Calculated properties

Ti₈ON₇ (Fm3̄m) by DFT-r2SCAN → formation energy -2.1 eV per atom